DFT results

Cs2CuNbTe4 [Pca21] was studied in DFT (r2SCAN), where its G equals 6 GPa and its Young modulus equals 16 GPa.

BiNF [R3m] was studied in r2SCAN+rVV10, where its G equals 45 GPa and its Young modulus equals 120 GPa.

In3O4 [Fd-3m] was studied in r2SCAN+rVV10, where its G equals 35 GPa and its Young modulus equals 97 GPa.

Within DFT (r2SCAN), CaFe2As2 [P-3m1] is found to have a G of 38 GPa and a Young modulus of 97 GPa.

Within r2SCAN+rVV10, MgSb2(BF4)2F6 [R3] is found to have a G of 10 GPa and a Young modulus of 26 GPa.

MgCd2As2 [P-3m1] was studied in r2SCAN+rVV10, where its G equals 24 GPa and its Young modulus equals 65 GPa.

Within DFT (r2SCAN), CaSc4B4ON2 [P-3m1] is found to have a G of 149 GPa and a Young modulus of 349 GPa.

Within DFT (r2SCAN), Sc3Hf4Ir4Pt3Sb7 [R3m] is found to have a G of 70 GPa and a Young modulus of 181 GPa.

TaNbO2I4 [P1] was studied in r2SCAN+D4, where its G equals 22 GPa and its Young modulus equals 54 GPa.

Within DFT (r2SCAN), V4Mo [R-3m] is found to have a G of 44 GPa and a Young modulus of 122 GPa.

Within DFT (r2SCAN), Ba2WO4 [I4/mmm] is found to have a G of 60 GPa and a Young modulus of 155 GPa.

Within DFT (r2SCAN), Nb9AuIn [I4mm] is found to have a G of 34 GPa and a Young modulus of 97 GPa.

ZrTaONS2 [P2_1] was studied in DFT (r2SCAN), where its G equals 65 GPa and its Young modulus equals 171 GPa.

Within DFT (r2SCAN), RbGe3As3 [Pnma] is found to have a G of 15 GPa and a Young modulus of 36 GPa.

Within r2SCAN+rVV10, TiWO4 [C2/m] is found to have a G of 108 GPa and a Young modulus of 281 GPa.

Within DFT (r2SCAN), monoclinic WO2 [P21/c] is found to have a G of 142 GPa and a Young modulus of 367 GPa.

KTl3Mn2Sn2Te8 [P222] was studied in r2SCAN+rVV10, where its G equals 15 GPa and its Young modulus equals 37 GPa.

Within DFT (r2SCAN), ordered Sn0.3Ge0.5Si0.2O2 [P2] is found to have a G of 137 GPa and a Young modulus of 346 GPa.

Li2PdSc4Si8O24 [P-1] was studied in DFT (r2SCAN), where its G equals 51 GPa and its Young modulus equals 128 GPa.

Within DFT (r2SCAN), GePN3 [Cc] is found to have a G of 93 GPa and a Young modulus of 221 GPa.

Zn5Ga12O2N14 [Pnnm] was studied in DFT (r2SCAN), where its G equals 83 GPa and its Young modulus equals 214 GPa.

Na2Pt3P [R-3m] was studied in DFT (r2SCAN), where its G equals 59 GPa and its Young modulus equals 153 GPa.

Hg2SO4 [P2/c] was studied in r2SCAN+rVV10, where its G equals 16 GPa and its Young modulus equals 44 GPa.

Within r2SCAN+U, MgFeRhO4 [Imma] is found to have a G of 72 GPa and a Young modulus of 191 GPa.